DFT results

- gas-phase dissociation AsCl2(OiPr) → AsCl2 + OiPr: B2GP-PLYP-D3(BJ)//ωB97X-D3(BJ) (remark: not checked against measurements) dissociation energy at 0 K 3.33 eV
- Mg,Ta-codoped polar orthorhombic ZrO2 (Pca2₁) with 6.25% Mg and 12.5% Ta on the cation sites, 0 GPa, one Zr26Ta4Mg2O64 quasirandom supercell, spatially uniform +P to −P switching, tetragonal pathway: HSE06 on r²SCAN+rVV10 geometries (remark: not checked against measurements) polarization reversal barrier 35.1 meV per formula unit